G0W0+BSE predicts that cotunnite HfO2 (space group #62) has a refractive index at 589 nm including excitonic effects of 2.354. In experiments on HfO2 (phase not stated), the refractive index is 1.95 (infrared).
HSE06+BSE gives ordered Mg0.5Zn0.5O (space group #160) (pressurized to 6 GPa) a refractive index at 589 nm including excitonic effects of 1.996.
HSE06+BSE predicts that ordered Ga0.25Al0.75N (space group #156) (uniaxial [0001] strain of +2.4%, laterally clamped) has a refractive index at 589 nm including excitonic effects of 2.252.
HSE06+BSE predicts that ordered Cs0.5Rb0.5LaO2 (space group #187) (ε_biax = +1.5% in the (0001) plane) has a refractive index at 589 nm including excitonic effects of 2.059.
HSE06+BSE gives SrY2O4 (space group #227) (constrained to the SrIn2O4 lattice) a refractive index at 589 nm including excitonic effects of 1.948.
HSE06+BSE gives GaSiO3 (space group #162) a refractive index at 589 nm including excitonic effects of 1.864.
HSE06+BSE gives Ba2LuAsO6 (space group #225) a refractive index at 589 nm including excitonic effects of 2.133.
HSE06+BSE gives Si2N2O (space group Cmc21) (+3.38% shear strain between [001] and [100]) a refractive index at 589 nm including excitonic effects of 1.922. In the lab, unstrained Si2N2O (sinoite, Cmc21) shows a refractive index of 1.855 (at 589 nm, middle principal value).
HSE06+BSE predicts that two-layer pseudowollastonite (CaSiO3) (uniaxial strain ∥ [001]: +2.4%) has a refractive index at 589 nm including excitonic effects of 1.717. In the lab, unstrained CaSiO3 (pseudowollastonite, C2/c) shows a refractive index of 1.611 (at 589 nm).
HSE06+BSE predicts that zinc-blende BP (space group F-43m) (-1.6% uniaxial strain along [001]) has a refractive index at 589 nm including excitonic effects of 3.221. When unstrained BP (zincblende, F-43m) is measured, the refractive index is 3.1 (300 K).
G0W0+BSE predicts that MgAl2O4 spinel (space group Fd-3m) has a refractive index at 589 nm including excitonic effects of 1.745. In the lab, it shows a refractive index of 1.72 (cubic spinel, ceramic).
HSE06+BSE gives RaSrBr4 (space group #166) (ε_biax = +1% in the (0001) plane) a refractive index at 589 nm including excitonic effects of 1.958.
G0W0+BSE gives SrO (space group P42/mnm) a refractive index at 589 nm including excitonic effects of 1.859. In the lab, SrO (rock-salt, Fm-3m) shows a refractive index of 1.87 (at 589 nm).
HSE06+BSE predicts that RbTaO3 (space group Cmmm) (on the lattice of KTaO3) has a refractive index at 589 nm including excitonic effects of 2.267.
HSE06+BSE gives AlN (space group #216) (+3% biaxial strain parallel to (001), zero out-of-plane strain) a refractive index at 589 nm including excitonic effects of 2.326. When unstrained AlN (P63mc) is measured, the refractive index is 2.15 (at 413.3 nm).
HSE06+BSE predicts that ZnTa2O6 (space group #136) (uniaxial [001] strain of +3%, laterally clamped) has a refractive index at 589 nm including excitonic effects of 2.383.
HSE06+BSE gives ScY2AlO6 (space group #12) a refractive index at 589 nm including excitonic effects of 2.082.
HSE06+BSE predicts that Li2BaSnO4 (space group #121) has a refractive index at 589 nm including excitonic effects of 2.012.
HSE06+BSE gives ordered MgS0.5Se0.5 (space group #115) a refractive index at 589 nm including excitonic effects of 2.354.
G0W0+BSE predicts that Ca2ZnO3 (space group #164) has a refractive index at 589 nm including excitonic effects of 2.047.
HSE06+BSE predicts that CsKGa2S4 (space group I422) has a refractive index at 589 nm including excitonic effects of 2.336.
HSE06+BSE gives ordered RbInSi0.5Ge1.5O6 (space group #1) a refractive index at 589 nm including excitonic effects of 1.891.
HSE06+BSE predicts that ordered Sn0.25Ge0.5Si0.25O2 (space group #71) has a refractive index at 589 nm including excitonic effects of 1.950.
HSE06+BSE gives ilmenite-type MgGeO3 (space group R-3) a refractive index at 589 nm including excitonic effects of 1.887. In experiments on MgGeO3 (phase not stated), the refractive index is 1.759 (at 589 nm, greatest principal value).